Computed values

Crystal, Space group, System, Theory, Result
RhPt₂Ga₂, P-3m1, -, LDA (VWN), density of electronic states g(E) within roughly 0.2 eV on either side of the Fermi level 0.221 states/eV per atom
Mo₂WAl, Fm-3m, keeping the Ti₂WAl lattice, r2SCAN, "density of electronic states g(E) within roughly 0.2 eV on either side of the Fermi level 0.849 states/eV per atom; average Fermi velocity 4.266 10⁵ m/s; direction-averaged Drude plasma frequency 5.351 eV; bulk resistivity × MFP, directional mean 8.446 10⁻¹⁶ Ω m²"